DFT results

Crystal; System; Functional; Remark; Mean distance between titanium and its coordinating neighbours [Å]; Minimum first-shell bond length R_min of Ti [Å]; Effective number of nearest neighbors around Ti; Largest Ti displacement magnitude u_max from ideal positions [Å]; Largest O displacement magnitude u_max from ideal positions [Å]
rutile polymorph of TiO₂; (101) film clamped to the lattice of SnO2, space group P1; r²SCAN+rVV10; not checked against measurements; 1.950; 1.847; 5.3; 0.19; 0.05